DFT results

compound  space group  case  method  computed occupied-unoccupied gap [eV]
Ge13Si3  #156  -  GFN1-xTB (tight binding)  0.000
rock-salt SnSe  -  point defect Vac_Se⁰, cell size N_atoms = 32  PBEsol  0.000